Simulation summary

We ran r2SCAN+rVV10 on Ag4Ta3NbO12 [Im-3m] (remark: doubtful: the cell and its end members may not have kept one structure) and found that its E_mix (ref. AgTaO3 and AgNbO3, both Pm-3m) is 0.257 meV/atom.